| Formula | Symmetry | System | Theory | Remark | Result |
|---|---|---|---|---|---|
| reaction of CoH(PF3)4(g) with 2 O2(g) to give Co(s), 4 POF3(g) and 1/2 H2(g) | - | - | ωB97M-V with measured sublimation enthalpies | this method missed its lab check | reaction enthalpy ΔH at T = 298 K -10.75 eV |
| non-crystalline In–Ga–Zn oxide with [In]:[Ga]:[Zn] = 3:2:1 | - | O atom (bonded to 2 In and 1 Ga; 3.38 Å from the defect) at an O vacancy (charge 0; the missing O was bonded to 3 In; nearest metals In at 1.7 Å, In at 2.0 Å, In at 2.3 Å, Ga at 3.0 Å and Ga at 3.5 Å) | HSE06 on r2SCAN geometries | such values missed their lab check; a learned potential made the glass | NQCC C_Q for ¹⁷O 5.71 MHz |
| amorphous ternary oxide containing indium and gallium in a mole ratio of 1 to 2 | - | O atom (neighbours Ga at 1.87 Å (which has 4 O), Ga at 1.89 Å (4 O), Ga at 1.93 Å (4 O); 1.67 Å from the defect) at an O vacancy (charge +2; the missing O was bonded to 1 In and 2 Ga; nearest metals Ga at 2.0 Å, Ga at 2.1 Å, In at 2.2 Å, Ga at 3.3 Å and Ga at 3.5 Å), 1 eV smearing, energy calibration from the experimental ZnO peak position | LAK with a full core hole on r2SCAN geometries | not checked against measurements; a learned potential made the glass | X-ray absorption cross-section σ at O K-edge peak 1 of 2 1.49 Mb; cross section at the 2nd of 2 maxima in the O K-edge NEXAFS 1.05 Mb |
| cubic Y2O3 | Ia-3 | Hf on Y's site next to N on O's site, in its lowest form at each charge | r²SCAN | the supercell may bias an open shell's anisotropy; unreliable, as a carrier is only weakly bound; not checked against measurements | min eig(P_ij), elastic dipole tensor, q = -1, E_F − E_VBM = 0 (positive for expansion) -3.9 eV; intermediate principal double-force moment of the defect (elastic dipole, positive = expansive), charge -1, Fermi level at the top of the valence band -1.8 eV; P_max(q = -1, E_F = E_VBM), largest eigenvalue of the elastic dipole tensor (positive = expansion) -0.9 eV |
| amorphous ternary oxide containing gallium and zinc in a mole ratio of 1 to 5 | - | O atom (bonded to 1 Ga and 2 Zn; 1.78 Å from the defect) at interstitial H (charge -1; as a hydroxyl; nearest metals Zn at 2.5 Å, Zn at 2.5 Å, Zn at 2.8 Å, Zn at 2.9 Å and Ga at 3.0 Å) | LAK on r2SCAN geometries | such values missed their lab check; a learned potential made the glass; metals trap two of the electrons, and in HSE06 such forms are almost never as stable as charge +1; includes a lasting rearrangement of the glass | NQCC C_Q for ¹⁷O 3.01 MHz |
| wurtzite AlN | P63mc | Be on Al's site next to Ge on Al's site, in its lowest form at each charge | HSE06 | the pair may not be bound; not checked against measurements | relaxation volume in charge state -2 with the Fermi level at the valence band maximum 5.4 Å^3; trace of the relaxation volume tensor for q = -2, E_F at the CBM -8.6 Å^3; strain derivative of the defect formation energy, dE_f/dε, for biaxial tension in the (001) plane, q = -2, E_F at the VBM -176 meV/%; ∂E_form/∂ε for [100] uniaxial loading with free lateral relaxation, tensile strain positive, charge -2, Fermi energy at the VBM -62 meV/% |
| corundum (Al2O3) | - | Cl_O-Zr_Al associate, charge +1, spin 1/2, about C1 symmetry, nucleus: Al with 5 O at 1.77 to 2.03 Å and 1 Cl at 2.13 Å, 4.09 Å from the atom with the most spin | PBEsol on HSE06 geometries | the isotropic part lacks core polarization | isotropic hyperfine parameter a for ²⁷Al 50.2 MHz; b(²⁷Al) = (A_∥ − A_iso)/2 2.27 MHz |
| interstitial O near the interface of amorphous HfO2 on amorphous In2O3 | - | 2.5 Å into the amorphous HfO2 from interface 1, bonded to 2 Hf + 1 O at charge +2, bonded to 3 Hf at charge -2 | r²SCAN | one site in one model; a metastable level in HSE06; the defect moves or rebonds away from this site; the same calculation in HSE06 missed its lab check | (0/-1) charge transition level above the VBM of amorphous In2O3 0.80 eV |